DFT results

| Formula | Space group | Case | Method | Result |
|---|---|---|---|---|
| AlTe (aluminum telluride) | F-43m | - | HSE06+D3(BJ) | density of electronic states g(E) within roughly 0.2 eV on either side of the Fermi level 0.903 states/eV per atom; Fermi-surface average of vF 5.636 10⁵ m/s |
| Ge2Si2C | R3m | +1.2% (0001) biaxial strain | TM | density of electronic states g(E) within roughly 0.2 eV on either side of the Fermi level 0.119 states/eV per atom |